Task: estimate the scalar-relativistic r2SCAN result for an isolated neutral Kr–La atom pair (zero of energy at infinitely separated atoms, lowest electronic state obtained) (remark: not checked against measurements).
Answer: interaction potential at an internuclear distance of 0.35 Å 7928.8 eV, interaction potential at an internuclear distance of 0.4 Å 5418.6 eV, interaction potential at an internuclear distance of 0.45 Å 3849.3 eV, interaction potential at an internuclear distance of 0.5 Å 2837.6 eV, interaction potential at an internuclear distance of 0.6 Å 1646.1 eV and interaction potential at an internuclear distance of 0.7 Å 975.0 eV

Task: estimate the scalar-relativistic CCSD(T) result for an isolated neutral I–Cs atom pair (zero of energy at infinitely separated atoms, lowest electronic state obtained) (remark: not checked against measurements).
Answer: interaction potential at an internuclear distance of 0.8 Å 824.3 eV, interaction potential at an internuclear distance of 0.9 Å 534.8 eV, interaction potential at an internuclear distance of 1 Å 353.4 eV, interaction potential at an internuclear distance of 1.1 Å 241.0 eV, interaction potential at an internuclear distance of 1.2 Å 168.8 eV and interaction potential at an internuclear distance of 1.3 Å 120.6 eV

Task: estimate the scalar-relativistic LDA result for an isolated pair of neutral Rb and Sb atoms (lowest electronic state found, relative to the separate atoms) (remark: not checked against measurements).
Answer: interaction potential at an internuclear distance of 1.3 Å 72.64 eV, interaction potential at an internuclear distance of 1.4 Å 49.96 eV, interaction potential at an internuclear distance of 1.5 Å 34.27 eV, interaction potential at an internuclear distance of 1.6 Å 23.43 eV, interaction potential at an internuclear distance of 1.8 Å 10.80 eV and interaction potential at an internuclear distance of 2 Å 4.804 eV

Q: What does scalar-relativistic r2SCAN give for an isolated neutral Ti–Hg atom pair (zero of energy at infinitely separated atoms, lowest electronic state obtained) (remark: not checked against measurements; r2SCAN's free Ti atom has a configuration that isn't the lowest in CCSD(T))?
A: The interaction potential at an internuclear distance of 1.6 Å is 15.36 eV, the interaction potential at an internuclear distance of 1.8 Å is 6.866 eV, the interaction potential at an internuclear distance of 2 Å is 2.804 eV, the interaction potential at an internuclear distance of 2.2 Å is 0.873 eV, the interaction potential at an internuclear distance of 2.4 Å is 0.001 eV and the interaction potential at an internuclear distance of 2.6 Å is -0.344 eV.

Task: estimate the scalar-relativistic LDA result for an isolated neutral Li–Ne atom pair (zero of energy at infinitely separated atoms, lowest electronic state obtained) (remark: not checked against measurements).
Answer: interaction potential at an internuclear distance of 1.2 Å 3.062 eV, interaction potential at an internuclear distance of 1.3 Å 1.786 eV, interaction potential at an internuclear distance of 1.4 Å 1.042 eV, interaction potential at an internuclear distance of 1.5 Å 0.612 eV, interaction potential at an internuclear distance of 1.6 Å 0.366 eV and interaction potential at an internuclear distance of 1.8 Å 0.146 eV

Q: What does scalar-relativistic ωB97M-V give for an isolated neutral V–Tc atom pair (zero of energy at infinitely separated atoms, lowest electronic state obtained) (remark: not checked against measurements)?
A: The interaction potential at an internuclear distance of 1.2 Å is 28.40 eV, the interaction potential at an internuclear distance of 1.3 Å is 13.83 eV, the interaction potential at an internuclear distance of 1.4 Å is 5.454 eV, the interaction potential at an internuclear distance of 1.5 Å is 0.970 eV and the interaction potential at an internuclear distance of 1.6 Å is -1.122 eV.

Task: estimate the scalar-relativistic MP2 result for an isolated neutral Ag–Bi atom pair (zero of energy at infinitely separated atoms, lowest electronic state obtained) (remark: not checked against measurements).
Answer: interaction potential at an internuclear distance of 0.6 Å 2458.9 eV, interaction potential at an internuclear distance of 0.7 Å 1426.8 eV, interaction potential at an internuclear distance of 0.8 Å 849.6 eV, interaction potential at an internuclear distance of 0.9 Å 525.5 eV, interaction potential at an internuclear distance of 1 Å 334.9 eV and interaction potential at an internuclear distance of 1.1 Å 217.5 eV

Q: What does scalar-relativistic LDA give for an isolated pair of neutral H and Hg atoms (lowest electronic state found, relative to the separate atoms) (remark: not checked against measurements)?
A: The interaction potential at an internuclear distance of 0.07 Å is 8614.0 eV, the interaction potential at an internuclear distance of 0.1 Å is 4900.0 eV, the interaction potential at an internuclear distance of 0.125 Å is 3344.1 eV, the interaction potential at an internuclear distance of 0.15 Å is 2384.0 eV, the interaction potential at an internuclear distance of 0.2 Å is 1324.8 eV and the interaction potential at an internuclear distance of 0.25 Å is 813.8 eV.